Formula & Space group & Case & Method & Remark & Surface energy [J/m2] \\
\hline
(0001) TaRh3 surface & P63/mmc, #194 & 19.9 Å film & PBEsol & - & 2.7 \\
Mn5Ga6 & Immm & (001) surface, 11.8 Å film & HSE06 & doubtful: it includes the strain energy of another functional's geometry & 0.7 \\